DFT results

We ran GGA-PBEsol on the band of the O-H stretch of hydrogen-bonded OH bonded to Si (the lower in wavenumber of 2 such; one mode per cell) at the reacting site before the step O-H* + SiMe3(NEt2) → O-SiMe2(NEt2)* + CH4 on amorphous SiO₂ surface carrying 4.1 × 10¹⁴ OH/cm² (simulation cell of 1.5 nm²) (remark: one small patch, and a learned potential made the glass) and found that its average length of the stretching bonds is 1.000 Å.